Simulation summary

ordered Zr0.5Ti0.5Ni2 (space group F-43m, cubic) was studied in r²SCAN, where its color coordinate L* equals 84, its CIELAB a* (+ red, − green) equals 4, its CIELAB b* (+ yellow, − blue) equals 7 and its chroma (C*ab) equals 8.
Within r²SCAN, MnSn (space group P6_3/mmc, hexagonal) is found to have a d ln M/d ln V of 0.68 and a bulk modulus (K) of 64.0 GPa.
Within r²SCAN+rVV10, KTl2BiBr6 (space group R3, rhombohedral) is found to have a formation energy relative to the convex hull of 53 meV/atom, a cohesive energy of 2.79 eV per atom, a D_calc of 5.08 g cm⁻³ and a formation energy E_f calculated with spin–orbit coupling (SOC) of -1.013 eV per atom.
NiPt (space group R-3m, rhombohedral) was studied in r²SCAN, where its shear modulus μ equals 104 GPa, its Young's modulus (Y) equals 269 GPa, its Poisson's ratio ν equals 0.30, its D_calc equals 15.7 g cm⁻³, its bulk modulus (K) equals 221 GPa and its Ranganathan–Ostoja-Starzewski anisotropy index equals 0.52.
C4H10Cl4HfSe2 (space group P2_1, monoclinic) was studied in r²SCAN+rVV10, where its electron effective mass along b equals 16 mₑ.
Within r²SCAN, MgPd2In2 (space group P4/mbm, tetragonal) is found to have a color coordinate L* of 85, a CIELAB a* (+ red, − green) of -1, a CIELAB b* (+ yellow, − blue) of -1 and a chroma (C*ab) of 2.
Within r²SCAN, Ca2Au3Ga4 (space group Cmce, orthorhombic) is found to have an electronic DOS at the Fermi energy of 0.40 per eV per atom.
Within r²SCAN, PrAlGe (space group I4_1md, tetragonal) is found to have an interband ε2 at 0.5 eV of 73, an interband ε2 at 0.75 eV of 58, an interband ε2 at 1 eV of 37, an interband ε2 at 1.25 eV of 26, an interband ε2 at 1.5 eV of 26 and an interband ε2 at 2 eV of 20.